Computed values

1. second transition state in the aqueous cleavage of the Si-P bond of SiF3-PH2 (a cluster model of phosphorus-doped silicon) by F⁻, 3 further explicit waters, etchant at 1 mol/L, associative path; at this point: Si-O forms: ωB97M-V/SMD//B3LYP-D4 bond order (Wiberg) of the Si–P linkage to the departing fragment 0.84, IAO partial charge of the central Si 1.78 e, charge of the departing P atom in the intrinsic atomic orbital basis -0.25 e, Wiberg bond order of the Si–O bond being formed 0.09